trigonal KNaPbCl₆ (P3̄1c) / r²SCAN+rVV10 / quadrupole coupling size (Cl) 37.3 MHz / highest NQR line (Cl) 18.7 MHz
SrCa2Ga2Si2 (Immm) / DFT-r2SCAN / quadrupole coupling size (Ca) 0.468 MHz / highest NQR line (Ca) 0.095 MHz / field gradient Vzz (Ga) 2.31 ×10²¹ V/m² / field gradient's asymmetry (Ga) 0.44 / quadrupole coupling size (Ga) 9.54 MHz / highest NQR line (Ga) 4.92 MHz
cubic Zr₃Pt₃Sb₄ (I4̄3d) / DFT-r2SCAN / quadrupole coupling size (Sb) 199 MHz / highest NQR line (Sb) 59.6 MHz
hexagonal MnMoSe₄ (P6̄m2) / r²SCAN+rVV10 / quadrupole coupling size (Mo) 4.16 MHz / highest NQR line (Mo) 1.25 MHz
orthorhombic Rb₂Ag₂VTe₄ (C222) / r²SCAN+rVV10 / quadrupole coupling size (V) 4.44 MHz / highest NQR line (V) 0.949 MHz / field gradient Vzz (Te) 7.56 ×10²¹ V/m² / field gradient's asymmetry (Te) 0.75
monoclinic C₁₀H₁₄CoN₂O₁₀P₂ (P2₁/c) / r²SCAN+rVV10 / quadrupole coupling size (Co) 107 MHz / highest NQR line (Co) 22.9 MHz / field gradient Vzz (P) -3.54 ×10²¹ V/m² / field gradient's asymmetry (P) 0.63
Ti3V3N (Fd-3m) / DFT-r2SCAN / quadrupole coupling size (N) 0.093 MHz / highest NQR line (N) 0.070 MHz
rhombohedral CuZnAl₂ (R3̄m) / DFT-r2SCAN / quadrupole coupling size (Zn) 12.7 MHz / highest NQR line (Zn) 3.80 MHz / field gradient Vzz (Al) -1.00 ×10²¹ V/m² / field gradient's asymmetry (Al) 0.00 / quadrupole coupling size (Al) 3.54 MHz / highest NQR line (Al) 1.06 MHz